Simulation summary

Compound	Symmetry	System	Functional	Remark	Result
NaLaNiCuAs2	P-6m2	-	HSE06	-	mean density of states in a window of roughly ±0.4 eV centred on EF 0.285 states/eV per atom
TaMoNiAl9	R3	pressurized to 10 GPa	PBEsol	-	mean density of states in a window of roughly ±0.4 eV centred on EF 0.440 states/eV per atom
Fe5Co2Ni5	C2/m	[010], [001] shear strain component = +2.25%	HSEsol	-	mean density of states in a window of roughly ±0.4 eV centred on EF 0.308 states/eV per atom; electron spin polarization in an energy window around EF -34.15 %; maximum site-projected spin moment 3.312 μ_B
Ca5Ga2P4	Cmce	pressurized to 4 GPa	r2SCAN	-	mean density of states in a window of roughly ±0.4 eV centred on EF 0.162 states/eV per atom
TaMo3Se8	Imm2	-	GFN1-xTB (tight binding)	doubtful: it relaxed to a cell whose proportions differ from the given one's by over 8%	mean density of states in a window of roughly ±0.4 eV centred on EF 0.392 states/eV per atom
C18H12N2Se2	P-1	-	mBEEF	-	mean density of states in a window of roughly ±0.4 eV centred on EF 0.059 states/eV per atom
SrLaVO4	Cmmm	-	OFR2	-	mean density of states in a window of roughly ±0.4 eV centred on EF 0.276 states/eV per atom; electron spin polarization in an energy window around EF 93.87 %; maximum site-projected spin moment 1.740 μ_B
Pb3SnHg2Te6	P3m1	-	AM05	-	mean density of states in a window of roughly ±0.4 eV centred on EF 0.265 states/eV per atom
WMo2VO8	P2/m	-	LAK	-	mean density of states in a window of roughly ±0.4 eV centred on EF 0.492 states/eV per atom
L12 CrPd3	-	ε_biax = +1.6% in the (001) plane, all other strains zero	r2SCAN	-	mean density of states in a window of roughly ±0.4 eV centred on EF 1.132 states/eV per atom; maximum site-projected spin moment 3.631 μ_B; strain energy per atom 8.037 meV atom⁻¹; mean in-plane stress σ∥ (positive = tensile) 5.137 GPa
B2NSb	P3m1	-	r2SCAN	-	mean density of states in a window of roughly ±0.4 eV centred on EF 0.208 states/eV per atom
Sr3Ru2O7	I4/mmm	+2% biaxial strain in the (110) plane, other dimensions held	r²SCAN+D3(BJ)	-	mean density of states in a window of roughly ±0.4 eV centred on EF 0.272 states/eV per atom; electron spin polarization in an energy window around EF -81.16 %; maximum site-projected spin moment 1.272 μ_B
La6As2SbBi3	C2/m	+2% biaxial strain in the (010) plane, other dimensions held	PBEsol	-	mean density of states in a window of roughly ±0.4 eV centred on EF 0.240 states/eV per atom; strain energy per atom 10.51 meV atom⁻¹; mean in-plane stress σ∥ (positive = tensile) 2.508 GPa
CaMgW4O10	Amm2	with the lattice vectors of CaMgV4O10	vdW-DF-cx	-	mean density of states in a window of roughly ±0.4 eV centred on EF 0.281 states/eV per atom
G-phase MnAl12	-	-	PBEsol	-	mean density of states in a window of roughly ±0.4 eV centred on EF 0.296 states/eV per atom
TaMoFe4	P-3m1	ε_biax = +2.4% in the (0001) plane, all other strains zero	PBEsol	doubtful	mean density of states in a window of roughly ±0.4 eV centred on EF 1.262 states/eV per atom; electron spin polarization in an energy window around EF -5.42 %; maximum site-projected spin moment 1.530 μ_B; strain energy per atom 20.42 meV atom⁻¹; mean in-plane stress σ∥ (positive = tensile) 11.20 GPa
HfZrGa2	C2	-	PBEsol	-	mean density of states in a window of roughly ±0.4 eV centred on EF 0.598 states/eV per atom
Hf4GaO8	F-43m	biaxially strained by -0.5% in the (001) plane	BLYP	-	mean density of states in a window of roughly ±0.4 eV centred on EF 0.232 states/eV per atom
Nb3HfSi2Sn2	P-6m2	-	r2SCAN	-	mean density of states in a window of roughly ±0.4 eV centred on EF 0.463 states/eV per atom
MnFe4Co2Pd	P4/mmm	-	HSE06	-	mean density of states in a window of roughly ±0.4 eV centred on EF 0.436 states/eV per atom; electron spin polarization in an energy window around EF -39.99 %; maximum site-projected spin moment 3.711 μ_B
Mn2Mg5Ga	Pbam	-	r2SCAN	-	mean density of states in a window of roughly ±0.4 eV centred on EF 0.474 states/eV per atom; electron spin polarization in an energy window around EF -29.91 %; maximum site-projected spin moment 4.163 μ_B
RuNi7Si8	Cm	-	LDA	-	mean density of states in a window of roughly ±0.4 eV centred on EF 0.285 states/eV per atom
BaCa3Rh6Cu2	R3m	-	r2SCAN	-	mean density of states in a window of roughly ±0.4 eV centred on EF 0.835 states/eV per atom
Co4PdPt	Cm	spins ferromagnetic	HSE06	-	mean density of states in a window of roughly ±0.4 eV centred on EF 0.334 states/eV per atom; electron spin polarization in an energy window around EF -31.09 %; maximum site-projected spin moment 2.277 μ_B
La3V2O7	I4/mmm	-	r2SCAN	not the ground state	mean density of states in a window of roughly ±0.4 eV centred on EF 0.309 states/eV per atom; electron spin polarization in an energy window around EF 84.71 %
ZrFeOs2B2	Cmmm	spiral order, spins rotating in 120° steps	PBEsol	-	mean density of states in a window of roughly ±0.4 eV centred on EF 0.753 states/eV per atom; maximum site-projected spin moment 1.061 μ_B
Ti5CuNi2	I4/mmm	-	PBEsol	-	mean density of states in a window of roughly ±0.4 eV centred on EF 1.491 states/eV per atom
Mo3VS8	P-6m2	-1.5% biaxial strain in the (0001) plane	rev-vdW-DF2+SOC	-	mean density of states in a window of roughly ±0.4 eV centred on EF 0.201 states/eV per atom; maximum site-projected spin moment 0.526 μ_B; largest orbital moment magnitude on any atom 0.003 μ_B
V4Mn5O12	C2/c	-	r2SCAN	-	mean density of states in a window of roughly ±0.4 eV centred on EF 0.360 states/eV per atom; electron spin polarization in an energy window around EF 99.82 %; maximum site-projected spin moment 4.143 μ_B
Lu6Se5	C2/m	biaxially strained by +1.6% in the (001) plane	PBEsol	-	mean density of states in a window of roughly ±0.4 eV centred on EF 0.534 states/eV per atom; strain energy per atom 3.746 meV atom⁻¹; mean in-plane stress σ∥ (positive = tensile) 1.707 GPa
CoNi3Si8	Cmmm	+2.25% biaxial strain in the (010) plane	LDA	-	mean density of states in a window of roughly ±0.4 eV centred on EF 0.210 states/eV per atom
La4GePTe2	Imma	ordered Imma structure with 46% unlike-atom pairs	PBEsol	-	mean density of states in a window of roughly ±0.4 eV centred on EF 0.351 states/eV per atom; ΔE vs. P2/m order 1.694 meV atom⁻¹